A film, in (100) orientation, of Sc4GeS3 (thickness of about 8 Å, with substitution of the outermost Sc by In) was studied in hybrid DFT (HSE06), where its calculated VBM–CBM gap equals 0.00 eV.
PtRhGe2(010) in Pmn21 (d_slab = 16.6 Å) was studied in hybrid DFT (HSE06) (remark: doubtful: it includes the strain energy of another functional's geometry), where its surface energy per unit area equals 2.15 J/m^2.
Within SevenNet-l3i5 (machine-learned potential), Pd4PtZr in F-43m is found to have a Poisson's ratio (Hill) of 0.366, a speed of sound (longitudinal, polycrystalline) of 4.671 km/s, an aggregate shear-wave velocity V_S of 2.150 km/s and a θ_D from the mean sound velocity of 281.4 K.
Within r²SCAN+rVV10, a ruthenium dopant on an iron site in PtIr2Fe in I-4m2 (on 1 of 8 sublattice sites) (remark: doubtful: it includes the strain energy of another functional's geometry) is found to have an energy of substitution of 0.65 eV.
Within DFT (PBEsol), Ca2Sr2SiGe in Imma is found to have an aggregate shear-wave velocity V_S of 2.488 km/s and a θ_D from the mean sound velocity of 263.6 K.
A vanadium dopant on a zirconium site in L12 zirconium trialuminide in Pm-3m (on 1 of 8 sublattice sites) was studied in DFT (r2SCAN), where its electronic density of states near the Fermi level (within about 0.4 eV) equals 0.452 states/eV per atom.
Within DFT (r2SCAN), a sulfur dopant on an oxygen site (next to 1 Ni) in Bi2NiO6 in P42/mnm (on 1 of 24 sublattice sites) is found to have a lattice parameter along the a axis of 4.871 Å, a c-axis lattice parameter of 9.798 Å, a mean nearest-neighbor distance d_NN of the dopant site of 2.141 Å and a ΔV_atom/V_atom of 2.949 %.
A film, in (010) orientation, of Fe2PVO7 (t_film ≈ 8 Å, surface ∥ parent {11-20}_hex, S replacing the outermost O) was studied in HISS, where its electron affinity (EA) equals 4.99 eV.
Within DFT (r2SCAN), Be2HgZnTeSe3 in Cm is found to have an average distance d_avg from Te to the 4 nearest atoms of 2.503 Å and an average distance d_avg from Se to the 4 nearest atoms of 2.459 Å.
A lead dopant on a platinum site in Pd2PtRu3Si3 in Pm (on 1 of 4 sublattice sites) was studied in DFT (r2SCAN), where its electronic density of states near the Fermi level (within about 0.4 eV) equals 0.646 states/eV per atom.
Within DFT (PBEsol), MnFe2Pt8 in C2/m is found to have a lowest Γ-point phonon frequency excluding acoustic modes (imaginary reported as negative) of 76.30 cm⁻¹.
An antimony dopant on a selenium site in CrSeI in P21/m (on 1 of 8 sublattice sites) was studied in hybrid DFT (HSE06) (remark: doubtful), where its calculated widest band gap in the vicinity of the Fermi level equals 0.527 eV, its calculated HOMO-LUMO energy gap ΔE_HL equals 0.488 eV, its net spin magnetisation per cell equals 23 Bohr magnetons and its highest spin magnetic moment among all atomic sites equals 3.308 Bohr magnetons.